Simulation summary

At the r²SCAN+rVV10 level, Rb2Hg2PuTe4 (space group C2/m) shows a quadrupole coupling size (Hg) of 107 MHz and a highest NQR line (Hg) of 57.4 MHz.
According to DFT (r2SCAN), Cu4Au2Al (space group I4/mmm) has a quadrupole coupling size (Au) of 235 MHz and a highest NQR line (Au) of 119 MHz.
At the DFT (r2SCAN) level, Yb2ZnOsO6 (space group C2/m) shows a quadrupole coupling size (Os) of 86.5 MHz and a highest NQR line (Os) of 49.3 MHz.
According to DFT (r2SCAN), TiPd6Au2 (space group C2/m) has a quadrupole coupling size (Au) of 135 MHz and a highest NQR line (Au) of 67.3 MHz.
According to r²SCAN+rVV10, Cs2CrNp2S6 (space group C2/m) has a quadrupole coupling size (Cr) of 3.26 MHz and a highest NQR line (Cr) of 1.68 MHz.
At the DFT (r2SCAN) level, CaHgO2 (space group R-3m) shows a quadrupole coupling size (Hg) of 735 MHz and a highest NQR line (Hg) of 367 MHz.
According to DFT (r2SCAN), LaAu2Ga2Sn (space group P-3m1) has a quadrupole coupling size (Au) of 175 MHz and a highest NQR line (Au) of 87.6 MHz.
At the DFT (r2SCAN) level, LaRuIrSi2 (space group I-4m2) shows a quadrupole coupling size (Ru) of 7.77 MHz, a highest NQR line (Ru) of 2.33 MHz, a field gradient Vzz (Ir) of 8.76 ×10²¹ V/m², a field gradient's asymmetry (Ir) of 0.00, a quadrupole coupling size (Ir) of 173 MHz and a highest NQR line (Ir) of 86.4 MHz.
According to r²SCAN+rVV10, Na2CaHgSb2 (space group Pmc21) has a quadrupole coupling size (Hg) of 125 MHz and a highest NQR line (Hg) of 67.9 MHz.
At the DFT (r2SCAN) level, CaPd2Pt3 (space group P6/mmm) shows a quadrupole coupling size (Pd) of 39.8 MHz, a highest NQR line (Pd) of 11.9 MHz, a field gradient Vzz (Pt) of -11.8 ×10²¹ V/m² and a field gradient's asymmetry (Pt) of 0.75.
According to DFT (r2SCAN), HfIrAu (space group I4mm) has a quadrupole coupling size (Ir) of 714 MHz, a highest NQR line (Ir) of 357 MHz, a field gradient Vzz (Au) of -22.8 ×10²¹ V/m², a field gradient's asymmetry (Au) of 0.00, a quadrupole coupling size (Au) of 302 MHz and a highest NQR line (Au) of 151 MHz.
At the DFT (r2SCAN) level, Sc3IrAl3Ge2 (space group P-62m) shows a quadrupole coupling size (Ir) of 29.5 MHz and a highest NQR line (Ir) of 14.8 MHz.
At the r²SCAN+rVV10 level, ordered Mg0.25Hg0.25Zn0.5Se (space group I-42m) shows a quadrupole coupling size (Hg) of 42.1 MHz and a highest NQR line (Hg) of 21.0 MHz.
At the DFT (r2SCAN) level, Ca2Ir2Zn3 (space group C2/m) shows a quadrupole coupling size (Ir) of 460 MHz and a highest NQR line (Ir) of 240 MHz.
According to DFT (r2SCAN), Sc6OsO12 (space group R-3) has a quadrupole coupling size (Os) of 350 MHz and a highest NQR line (Os) of 198 MHz.
According to DFT (r2SCAN), Ca8Pd2Au (space group Cm) has a quadrupole coupling size (Au) of 95.2 MHz and a highest NQR line (Au) of 50.0 MHz.